bare RuAl(110), surface Ru atom (bonded to 6 Al and 4 Ru, and to 3 C and Ru of the adsorbate; 0.4 Å above the adsorbate-free surface's top heavy atom) beside intact adsorbed Ru(EtCp)2, coverage 1.00 per nm² by r²SCAN+rVV10 (remark: partly dissociated, with a bond stretched by over 18%; at best metastable, as a reacted form is lower) -> shortest bond length Ru-Al 2.60 Å, longest bond length Ru-Al 2.87 Å, shortest bond length Ru-Ru 2.95 Å, longest bond length Ru-Ru 3.27 Å, shortest bond length Ru-C (to the adsorbate) 2.14 Å, longest bond length Ru-C (to the adsorbate) 2.35 Å